Calculated properties

Within BLYP, CdZn$_7$Se$_8$ in P3m1 is found to have a formation energy per atom of -0.77 eV atom⁻¹.